r²SCAN predicts that GaCuMn (space group P6̄2m) has a plasma frequency of 2.87 eV, a rms Fermi velocity of 3.43 ×10⁵ m/s, a resistivity times mean free path of 22.2 ×10⁻¹⁶ Ω m², a lowest plasma frequency of 2.59 eV, a highest plasma frequency of 3.37 eV and a resistivity times mean free path along best axis of 15.9 ×10⁻¹⁶ Ω m².